Computed values

C₂H₆Zn (#14) (under 4 GPa pressure) was studied in HSE12s (remark: doubtful), where its hole eff. mass (directional harmonic avg.) equals 1.585 mₑ. KCdCO₃F (#187) (under 6 GPa pressure) was studied in r²SCAN (remark: doubtful), where its hole eff. mass (directional harmonic avg.) equals 6.298 mₑ. Within HSE06, BaYLiSe₃ (barium yttrium lithium selenide) (#11) (remark: doubtful) is found to have a hole eff. mass (directional harmonic avg.) of 0.813 mₑ. LiMgFeO3 (Imm2) (+1.5% uniaxial strain along [001]) was studied in PBEsol (remark: doubtful: it relaxed to a cell whose proportions differ from the given one's by over 8%), where its hole eff. mass (directional harmonic avg.) equals 1.549 mₑ, its largest atomic spin magnetic moment equals 3.808 μ_B, its strain energy per atom equals 1.151 meV/atom and its stress along the uniaxial loading direction (positive for tension) equals 3.024 GPa. Within r²SCAN, Na₃PS₄ (sodium tetrathiophosphate) (#31) (at the lattice parameters of Na₃PSe₄) (remark: doubtful) is found to have a hole eff. mass (directional harmonic avg.) of 2.958 mₑ. Zn₆S₂Te₃Se (#1) (under 2 GPa pressure) was studied in PBEsol, where its hole eff. mass (directional harmonic avg.) equals 0.267 mₑ. Within EV93, C₆H₅IN₂ (#2) (remark: doubtful) is found to have a hole eff. mass (directional harmonic avg.) of 3.873 mₑ. Within r²SCAN, CaV₂O₆ (calcium metavanadate) (#12) is found to have a hole eff. mass (directional harmonic avg.) of 3.244 mₑ. Within SCAN+rVV10, ordered Hg₀.₂₅Zn₀.₇₅Se (#115) is found to have a hole eff. mass (directional harmonic avg.) of 0.198 mₑ. α-stannous selenide (+1.2% [100]/[010] shear strain) was studied in rev-vdW-DF2, where its hole eff. mass (directional harmonic avg.) equals 0.265 mₑ, its median optical excitation energy equals 2.417 eV, its strain energy per atom equals 0.136 meV/atom and its σ_shear equals 0.135 GPa. As measured, unstrained SnSe (orthorhombic, Pnma) has a hole mass of 0.15 m_e (density-of-states). SiC (carborundum) (#156) (-2% strain applied along the [1-100] axis) was studied in GFN1-xTB (tight binding), where its hole eff. mass (directional harmonic avg.) equals 0.946 mₑ, its strain energy per atom equals 5.044 meV/atom and its stress along the uniaxial loading direction (positive for tension) equals -7.147 GPa. As measured, unstrained SiC (phase not stated) has a hole mass of 1 m_e (mean value). Within rev-vdW-DF2, AgH₄WNSe₄ (#82) (at the lattice parameters of AgH₄WNS₄) is found to have a hole eff. mass (directional harmonic avg.) of 0.746 mₑ and a median optical excitation energy of 3.050 eV.